DFT results

Within HLE16, RbNa2As in Pmmn (remark: doubtful) is found to have a direction-averaged optical dielectric constant of 5.436 and a directionally averaged long-wavelength refractive index of 2.332.